DFT results

We ran r2SCAN on a dilute Ga dopant in Co7NiSi16 (cobalt nickel silicide) (No. 225) (remark: it replaces Si; with a chemical potential of -0.25 eV for the replaced atom) and found that its heat of solution from its element is 0.40 eV.